Computed values

1. C32H28Cl4CuN6O2 (P-1, no. 2): r2SCAN+rVV10 magnetisation 0.015 T
2. C22H24Eu2O16 (P-1, no. 2): r2SCAN+rVV10 magnetisation 0.22 T
3. Np3YBa4O12 (C2/m, no. 12): r2SCAN magnetisation 0.069 T
4. Ag3Na4Br8 (C2/m, no. 12): r2SCAN+rVV10 magnetisation 0.009 T, spin polarisation at Fermi level -38 %
5. Ru3Pu5 (I4/mcm, no. 140): r2SCAN magnetisation 1.72 T, spin polarisation at Fermi level 69 %
6. AuSc4C2Sb (P-6m2, no. 187): r2SCAN magnetisation 0.058 T, spin polarisation at Fermi level 17 %
7. K3ThF8 (Pm-3m): r2SCAN magnetisation 0.054 T, spin polarisation at Fermi level -100 %
8. BiY2 (P4/nmm, no. 129): r2SCAN+rVV10 magnetisation 0.043 T, spin polarisation at Fermi level 20 %
9. Pu2CsCl6 (C2/m, no. 12): r2SCAN+U magnetisation 0.36 T
10. Rh6ScSrB4 (Pmmm, no. 47): r2SCAN magnetisation 0.020 T, spin polarisation at Fermi level 9 %
11. Pt5Pd2Ni5 (C2/m, no. 12): r2SCAN magnetisation 0.52 T, spin polarisation at Fermi level -67 %
12. Mn3OF5 (P-1, no. 2): r2SCAN+U magnetisation 1.47 T, spin polarisation at Fermi level 100 %